Simulation summary

tetragonal Nb4O5 (P42/nmc, no. 137), Se_O defect (site 1 of 2), substitution level 1/20 by r2SCAN meta-GGA -> cell parameter a 6.763 Å, c 4.829 Å, mean distance between the dopant and its 4 nearest neighbours 2.436 Å, ΔV_atom/V_atom 3.493 %
MgZn7S4Se4 (Cm) by HSE06 hybrid DFT -> calculated largest eigenvalue gap in the neighborhood of the Fermi level 2.765 eV, calculated ε(lowest unoccupied) − ε(highest occupied) 2.765 eV
CoSbS3 (C2/m), sheet, 2 layers by r2SCAN+rVV10 (remark: doubtful: the gap is so narrow that the bands may be crossed or inverted) -> calculated direct band gap 0.036 eV
monoclinic In4Ga2Te3Se3 (Cm, no. 8), As_Te defect (next to 2 Ga and 1 In), substitution level 1/9 by r2SCAN+D3(BJ) -> substitution energy 1.04 eV
rock-salt indium arsenide, Ni_In defect, substitution level 1/16 by DFT (PBEsol) (remark: doubtful) -> substitution energy -0.08 eV
InB4N4P (R3m) by r2SCAN meta-GGA -> formation enthalpy -0.22 eV/atom
rhombohedral ordered BaS0.25Se0.75 (R-3m, no. 166), (11-20) surface, 11.5 Å thin film by HSE06 hybrid DFT -> γ_surf 0.65 J m-2
orthorhombic TaRu (Cmmm, no. 65) by HSE06 hybrid DFT -> calculated Eg 0.00 eV
monoclinic ZrTiVSe6 (Cm, no. 8) by rVV10 -> electronic DOS in a window of about ±0.4 eV centered on the Fermi energy 0.492 states/eV per atom, DOS spin polarization near EF 54.45 %, GH 11.19 GPa, Hill Young's modulus EH 30.35 GPa, highest phonon frequency at q = 0 for the cell used in the calculation 263.4 cm⁻¹, max. atomic spin moment ms 1.178 μ_B
tetragonal BaMnFeP2 (I-4m2, no. 119), (100) surface, 7.6 Å thin film by r2SCAN meta-GGA -> work function Φ 3.23 eV
monoclinic Zr2Ti3RuN6 (C2/m, no. 12) by DFT (PBEsol) -> formation enthalpy -1.46 eV/atom
CoAg3Ti4 (C222) by EAM (force field) -> bulk modulus B0 120 GPa
CeN (Fm-3m), (110) surface, 8.8 Å film by DFT (PBEsol) -> γ_surf 1.86 J m-2
orthorhombic Nb2B3 (Cmcm, no. 63), (001) surface, 6.2 Å thin film by optPBE-vdW -> work function Φ 4.52 eV
Ta5MoIr6 (Amm2), far pair by r2SCAN+SOC (remark: doubtful: it includes the strain energy of another functional's geometry) -> pair interaction energy E_int (negative values indicate attraction) 0.089 eV
B-tantalum pentoxide, Ir_Ta defect, substitution level 1/8 by DFT (PBEsol) (remark: doubtful: the result may have an error that comes from the set-up or the analysis) -> max. atomic spin moment ms 0.764 μ_B